{"compound": "Li2S(11-20) surface", "space_group": "P63/mmc", "system": "5.8 Å thick film", "method": "PBEsol", "surface energy γ [J m-2]": 0.5}
{"compound": "ZnKP(11-20) surface", "space_group": "P63/mmc", "system": "8.1 Å thick film", "method": "PBEsol", "surface energy γ [J m-2]": 0.6}
{"compound": "CuSnBaSe3(001) surface", "space_group": "P21/m", "system": "8.6 Å thick film", "method": "r²SCAN", "average nearest-neighbor distance ⟨dNN⟩ [angstrom]": 2.677, "height difference between the highest and lowest nuclei in the film [angstrom]": 6.238, "min. internuclear distance [angstrom]": 2.397}
{"compound": "O1-NiO2", "space_group": "P-3m1", "system": "Co-on-Ni substitution, 1-in-18 replacement", "method": "r²SCAN+rVV10", "substitution energy [eV]": -0.4}